Computed values

Calculations on dimagnesium silicate (Mg₂SiO₄) (space group I4̄2d, No. 122) (under an applied pressure of 6 GPa) with DFT-r2SCAN yield a volume change of -6.553 %.
Calculations on BaAgBiSeS₂ (space group Pm, No. 6) with HISS yield an energy of mixing ΔE_mix (reference states: BaAgBiSe₃ and BaAgBiS₃, both in space group P21/m) of 12.28 meV per atom.
Calculations on ZrRu₄Al₃ (space group P4/mmm, No. 123) with MACE-MPA-0 (machine-learned potential) yield an atomic volume of 15 Å³/atom.
With PET-OMat-S (machine-learned potential), we obtain for BaPtGaSn₂ (space group I4mm, No. 107) an elastic constant C44 of 31.40 GPa, a Voigt-Reuss-Hill Poisson ratio ν_VRH of 0.290, a longitudinal acoustic velocity (polycrystalline average) of 3.420 km/s, a transverse acoustic velocity vT in polycrystalline form of 1.860 km/s and a θD^el of 208.6 K.
With DFT-r2SCAN, we obtain for In4AsP3 (space group Pm-3m) a lattice constant a of 5.545 Å, a ρ_calc of 6.107 g/cc, a ⟨dNN⟩ of 2.773 Å, a minimum first-shell distance around In of 2.773 Å and a d_max from In to its first coordination shell of 2.773 Å.
Calculations on YPd₂Zn (space group Fm3̄m, No. 225) with DFT-r2SCAN yield an enthalpy of formation of -0.7 eV per atom.
With PBEsol+U, we obtain for molybdenum(VI) sulfide (MoS₃) (space group Imma, No. 74) a density of states within about 0.2 eV of the Fermi energy of 0.629 states/eV per atom.
With RPA@r²SCAN, we obtain for BaGeF₄ (space group Amm2, No. 38) an enthalpy of formation of -3.0 eV per atom.
Calculations on antiperovskite Cr₃GaN with PET-OMAD-S (machine-learned potential) yield a G_VRH of 119.6 GPa, a Hill Young's modulus EH of 307.5 GPa, an elastic constant C11 of 474.5 GPa, an elastic constant C12 of 121.1 GPa, an elastic constant C44 of 91.65 GPa and a Voigt-Reuss-Hill Poisson ratio ν_VRH of 0.285.
Calculations on K₂ZnGeO₄ (space group I4̄, No. 82) with BEEF-vdW yield an enthalpy of formation of -1.8 eV per atom.
Calculations on ordered Mo₀.₅W₀.₅Se₁.₇₅S₀.₂₅ (space group Cm, No. 8) (uniaxial strain ε = -1% along [001]) with r²SCAN+D3(BJ) yield an atomic volume of 20 Å³/atom.
Calculations on Pb₄ZnS₃Se₂ (space group I4mm, No. 107) (fixed Pb₄CdS₃Se₂ cell) with DFT-r2SCAN yield a computed direct band gap of 1.241 eV.
Calculations on PbSn (space group R3̄m, No. 166) (uniaxial strain ε = -1% along [11̄00]) with SOGGA yield a density of states within about 0.2 eV of the Fermi energy of 0.193 states/eV per atom.
Calculations on Mg₂Rh₄ZnSi (space group P4/mmm, No. 123) with AM05 yield a density of states within about 0.2 eV of the Fermi energy of 0.307 states/eV per atom.
Calculations on Ti2Ge3C5 (space group R3m) with SCAN+rVV10 (remark: doubtful: it includes the strain energy of another functional's geometry) yield an enthalpy of formation of 0.1 eV per atom.
Calculations on Gd₃CuO₆ (space group P1̄, No. 2) with SevenNet-l3i5+D3(BJ) (machine-learned potential) yield a G_VRH of 53.20 GPa, a Hill Young's modulus EH of 140.4 GPa, a Voigt-Reuss-Hill Poisson ratio ν_VRH of 0.319, a longitudinal acoustic velocity (polycrystalline average) of 5.053 km/s, a transverse acoustic velocity vT in polycrystalline form of 2.603 km/s and a θD^el of 365.8 K.